Computed values

V_O + 2 H near the amorphous SiO2/amorphous InGaZnO4 interface, model 2, 1.8 Å into the amorphous SiO2 from interface 2 / r²SCAN (remark: one site in one model; not checked against measurements) / BE (positive if bound) vs. 2 separate interstitial H 5.0 Å into a-SiO2, E_F set at the a-InGaZnO4 CBM: 0.66 eV